Calculated properties

r2SCAN+rVV10 predicts that Hf substituting for Zr at the 180° domain wall on (100) in ferroelectric orthorhombic (Pca2_1) ZrO$_2$ (with the tetragonal pattern kept and the polar layers in register, charge 0, defect at (0, 0, 0) of the non-polar parent's cell, one defect per 51 Å² of wall) has a minimum bond length at Hf in the minimum-energy configuration at the domain wall of 2.03 angstrom, a net Bader charge of Hf at its preferred position at the wall of 2.73 e, a minimum Hf bond length in the lower-energy domain of 2.03 angstrom and a Bader charge of Hf in its preferred domain of 2.73 e.